Computed values

Pm2SeO6 (space group P2_1/c, monoclinic) was studied in r2SCAN, where its E_f equals -2.50 eV per atom. An Ag interstitial defect (Ag_i) in wurtzite gallium nitride was studied in a hydrogen-like model (on r2SCAN's band mass) (remark: a hydrogen-like estimate), where its donor ionization energy ΔED from the conduction band edge equals 0.03 eV. Within r2SCAN, the (100) surface of Sc2Ta3Ge4 (space group P2_1/c, monoclinic) is found to have a vacuum work function of 4.65 eV. Within rev-vdW-DF2, Ba2PdGa (space group R3m, rhombohedral) is found to have an average volume per atom of 37.1 Å³ per atom. La7Y24InO48 (space group R-3) was studied in HSE06, where its magnetic moment equals 0.00 Bohr magnetons per atom. Within RPBE, the (11-20) surface of Ca4IrO6 (space group R-3c, rhombohedral) is found to have a RPBE adsorption energy of OH of -0.43 eV, a RPBE adsorption energy of OOH of 2.87 eV and a difference in adsorption energies ΔΔE_ads(OH − OOH) at the RPBE level of -3.303 eV. langasite-type Ba3Zn3(TeO6)(PO4)2 was studied in r2SCAN+rVV10, where its mass density equals 5.22 g/cc, its energy relative to the most stable decomposition products equals 4 meV per atom and its cohesive energy (E_coh) equals 5.14 eV per atom. Within r2SCAN, Zr4MoNi (space group F-43m, cubic) is found to have a mass density of 7.23 g/cc, an energy relative to the most stable decomposition products of -1 meV per atom, a cohesive energy (E_coh) of 5.70 eV per atom and an electronic density of states at the Fermi level N(EF) of 0.80 per eV per atom.